LAK on r2SCAN geometries predicts that a Ga atom (bonded to 4 O; 3.87 Å from the defect) at interstitial H (charge -1; as H on metal; nearest metals Ga at 1.6 Å, In at 2.5 Å, In at 2.5 Å, Zn at 2.6 Å and Ga at 2.6 Å) in InGaZnO₄ in a low-density amorphous state at 5.53 g/cm³ (remark: such values missed their lab check; a learned potential made the glass; usually not the lowest form at this charge) has a ⁷¹Ga quadrupole coupling constant (C_Q) of 20.2 MHz.